Computed values

Within r²SCAN, Al-doped Σ5 (001) twist grain boundary in fcc Ir (most stable site, one solute atom per 0.74 nm²) is found to have a d_min(Al-Ir) at the Al solute of 2.47 Å, a QTAIM charge of the Al solute of 2.25 e and an aluminum solute atomic volume from Voronoi analysis of 14.9 Å^3.
Al at the coincidence interface between Ir(111) and bcc Ta(110) (most stable site, one solute atom per 0.77 nm², matched at 6:5 surface cells, rotated by 19.5°, Ta strained by 0.8% and -1.3%) was studied in r²SCAN (remark: an idealized interface, with no sites tried inside the Ta), where its d_min(Al-Ir) at the Al solute equals 2.64 Å, its QTAIM charge of the Al solute equals 2.29 e and its aluminum solute atomic volume from Voronoi analysis equals 14.2 Å^3.
Within r²SCAN, Al at the coincidence interface of Ir(111) with Si-terminated 3C-SiC(111) (most stable site, one solute atom per 0.77 nm², matched at 4:3 surface cells, rotated by 30°, SiC strained by 1.9% and 1.9%) (remark: an idealized interface, with no sites tried inside the SiC) is found to have a d_min(Al-Ir) at the Al solute of 2.59 Å, a d_min(Al-C) at the Al solute of 2.87 Å, a d_min(Al-Si) at the Al solute of 3.01 Å, a QTAIM charge of the Al solute of 2.25 e and an aluminum solute atomic volume from Voronoi analysis of 14.8 Å^3.